formula; space group; functional; remark; formation energy [eV atom⁻¹]
GeSc2S4; I-4m2, no. 119; DFT-PBE; doubtful: it includes the strain energy of another functional's geometry; -1.33
AlGaMnSe4; R3m, no. 160; MACE-MPA-0 (machine-learned potential); doubtful: it includes the strain energy of another functional's geometry; -0.55